Simulation summary

Formula; Space group; System; Theory; Electron affinity [eV]
Cs3MnF7; P4/mbm; (110) surface, ending in half a plane of Cs2F2 over Cs, from the bulk band edges; HSE06 hybrid DFT; 2.92
(110)-oriented cubic barium fluoride surface; -; outermost layer BaF2, subsurface BaF2, from the bulk band edges; HSE06 hybrid DFT; -0.66
(11-1)-oriented monoclinic NaCrSi2O6 surface; C2/c, no. 15; outermost layer NaO, subsurface SiO, from the bulk band edges; r2SCAN+U; 3.42
CsPb(CO3)F; P-6m2; (10-10) surface, ending in PbF over O, from the bulk band edges; r2SCAN meta-GGA; 2.16
Ag2AlAsSe4; I-4; (110) surface, ending in AgAlSe2 over Se, from the bulk band edges; HSE06 hybrid DFT; 4.05
(100)-oriented triclinic CaNiP2O7 surface; P-1, no. 2; outermost layer O, subsurface O, from the bulk band edges; HSE06 hybrid DFT; 3.49
(1-11)-oriented triclinic Ge3(PO4)F3 surface; P1, no. 1; outermost layer F (out of OF), subsurface O, from the bulk band edges; r2SCAN meta-GGA; 2.94
(311)-oriented cubic Sr2MnZrO6 surface; Fm-3m, no. 225; outermost layer O (out of SrO3), subsurface Mn, SrO3 and Zr, from the bulk band edges; r2SCAN+U; 3.92
(0001)-oriented hexagonal W3Te2Se4 surface; P-6m2, no. 187; outermost layer Se, subsurface W, Se and Te, from the bulk band edges; HSE06 hybrid DFT; 3.84
(102)-oriented tetragonal EuBi2O4I surface; P4/mmm, no. 123; outermost layer O, subsurface O and EuBi2I, from the bulk band edges; HSE06 hybrid DFT; 4.03
(110)-oriented chalcopyrite CaGeN2 surface; -; outermost layer N, subsurface CaGe, from the bulk band edges; HSE06 hybrid DFT; 0.94
(001)-oriented orthorhombic BaMn2O3 surface; Immm, no. 71; outermost layer Mn, subsurface O, from the bulk band edges; HSE06 hybrid DFT; 1.51